DFT-r2SCAN predicts that the (001) surface of Zr2O (space group I41/amd) has a surface energy per unit area of 1.44 J m-2.
DFT-r2SCAN gives monoclinic Sn<sub>9</sub>Sb<sub>6</sub>OSe<sub>2</sub> (space group Cm) a net magnetic moment μ of 0.00 μ_B/atom.
r2SCAN+U gives CuMoO3 (space group P-1) a shear modulus of elasticity of 51 GPa and a Young's modulus E of 132 GPa.
DFT-r2SCAN gives monoclinic LiCuSc<sub>2</sub>Se<sub>4</sub> (space group P2<sub>1</sub>/m) a net magnetic moment μ of 0.00 μ_B/atom.
r2SCAN+rVV10 gives monoclinic Mg<sub>9</sub>Zn<sub>2</sub>O<sub>10</sub>(OH)F (space group P2<sub>1</sub>/m) an electron density-of-states effective mass of 0.38 m_e, a density of states effective mass of holes m<sub>dh</sub> of 9.50 m_e, a smallest vertical gap to the next band up among states near the conduction band edge of 1.12 eV, a minimum directional electron effective mass of 0.38 m_e, a heaviest principal electron mass of 0.39 m_e and an energy of the lowest opposite-spin conduction state above the conduction band minimum of 0.00 eV.
DFT-r2SCAN predicts that W5B2S (space group I4/mcm) has a computed band gap E<sub>g</sub> of 0.00 eV.
DFT-r2SCAN predicts that SrLaCuTe3 (space group Pnma) has a ΔE<sub>f</sub> of -1.48 eV atom⁻¹.
DFT-r2SCAN gives tetragonal Nb<sub>2</sub>Co<sub>2</sub>AlSb (space group P-4m2) a density of 7.59 g/cm3, an energy relative to competing phases of 60 meV atom⁻¹ and a cohesive energy E<sub>c</sub> of 5.09 eV atom⁻¹.
DFT-r2SCAN predicts that trigonal GdGaAl<sub>34</sub>N<sub>36</sub> (space group P3m1) has a V/N of 10.6 Å3/atom.
DFT-r2SCAN gives cubic Sn<sub>2</sub>Ta<sub>2</sub>O<sub>7</sub> (space group Fd-3m) a bulk modulus of 166 GPa.
r2SCAN+rVV10 predicts that monoclinic Ba<sub>2</sub>SrBeO<sub>4</sub> (space group P2<sub>1</sub>/m) has a net magnetic moment μ of 0.00 μ_B/atom.
r2SCAN+U predicts that monoclinic Ni<sub>5</sub>FeO<sub>6</sub> (space group C2/m) has a ΔE<sub>f</sub> of -1.26 eV atom⁻¹.
DFT-r2SCAN predicts that monoclinic Gd<sub>2</sub>SiO<sub>5</sub> (space group P2<sub>1</sub>/c) has a bulk modulus of 138 GPa.
DFT-r2SCAN predicts that orthorhombic Cu<sub>4</sub>ZnAl (space group Pmmn) has a V/N of 12.2 Å3/atom.
r2SCAN+rVV10 predicts that 4H(b)-TaSe<sub>2</sub> has a density of 8.52 g/cm3, an energy relative to competing phases of 9 meV atom⁻¹, a cohesive energy E<sub>c</sub> of 5.51 eV atom⁻¹ and a density of states at the Fermi energy of 0.44 per eV per atom. When TaSe2 (2H, P63/mmc) is measured, the density is 8.66 g/cm³.
r2SCAN+rVV10 gives tetragonal InAlTe<sub>2</sub> (space group I-42d) a density of 5.01 g/cm3, an energy relative to competing phases of 93 meV atom⁻¹ and a cohesive energy E<sub>c</sub> of 3.21 eV atom⁻¹.
r2SCAN+rVV10 gives Be24Hf23Zr2Te24 (space group Pmm2) a ΔE<sub>f</sub> of -0.63 eV atom⁻¹.
DFT-r2SCAN gives a (010)-oriented surface of monoclinic Sc<sub>5</sub>Ge<sub>2</sub>S<sub>3</sub> (space group C2/m) (remark: on (010), next to Ge and Sc) a r2SCAN dissociative adsorption energy of H<sub>2</sub> (adjacent fragments) of 0.67 eV.
r2SCAN+rVV10, against HSE06's band edges predicts that Hf<sub>Sc</sub> in zircon-type ScAsO<sub>4</sub> has a depth of the donor charge transition level from the CBM of 1.39 eV, an acceptor charge transition level referenced to the VBM of 4.65 eV and a deepest defect energy level (above the VBM or below the CBM, whichever is closer) of 1.39 eV.
DFT-HSE06 gives orthorhombic NaCuHgHfO<sub>4</sub> (space group Pbcm) a net magnetic moment μ of 0.00 μ_B/atom.
DFT-r2SCAN predicts that TlZnRhSe3 (space group R3m) has a ΔE<sub>f</sub> of -0.58 eV atom⁻¹.
r2SCAN+U gives orthorhombic FeTi<sub>3</sub>TaO<sub>10</sub> (space group Fdd2) a net magnetic moment μ of 0.00 μ_B/atom.
DFT-r2SCAN predicts that triclinic Gd<sub>16</sub>Ga<sub>8</sub>O<sub>35</sub> (space group P1) (remark: the magnetic order is undecided) has a net magnetic moment μ of 0.00 μ_B/atom.
DFT-r2SCAN gives Pt2GeAsS2 (space group P21) a ΔE<sub>f</sub> of -0.55 eV atom⁻¹.
r2SCAN+rVV10 gives hexagonal CsLi<sub>2</sub>Zn<sub>10</sub>Al<sub>3</sub> (space group P-62m) a Wulff-shape surface energy Σγ_hkl A<sub>hkl</sub>/ΣA_hkl of 0.60 J m-2, a proportion of the equilibrium particle surface occupied by the dominant facet type of 45 %, a flatness of the equilibrium crystal habit of 1.81, an elongation of the equilibrium crystal shape of 1, an equilibrium crystal shape (ECS) sphericity Ψ of 0.85 and a formation energy of a 5 nm nanoparticle of 0.048 eV atom⁻¹.
r2SCAN+rVV10, without spin-orbit coupling, over all directions predicts that tetragonal Hf<sub>2</sub>TiGeO<sub>8</sub> (space group I-4) has a conduction-band effective mass of 2.95 m_e.
DFT-r2SCAN predicts that hexagonal Ce<sub>3</sub>O (space group P6<sub>3</sub>22) has a net magnetic moment μ of 0.00 μ_B/atom.
DFT-r2SCAN gives tetragonal Sc<sub>3</sub>Si<sub>2</sub> (space group P4/mbm) (remark: the magnetic order is undecided) a net magnetic moment μ of 0.12 μ_B/atom.
DFT-r2SCAN predicts that a (110)-oriented surface of orthorhombic ScNiAl (space group Imma) (ISPIN = 1) has a surface energy per unit area of 1.77 J m-2.
DFT-r2SCAN predicts that monoclinic CuAlSi<sub>2</sub>O<sub>6</sub> (space group C2/c) has a ΔE<sub>f</sub> of -2.62 eV atom⁻¹.
r2SCAN+rVV10 gives cubic Gd<sub>3</sub>ZnO (space group Pm-3m) a bulk modulus of 82 GPa.
DFT-r2SCAN gives monoclinic Mo<sub>3</sub>GaSi<sub>5</sub> (space group P2) a ΔE<sub>f</sub> of -0.41 eV atom⁻¹.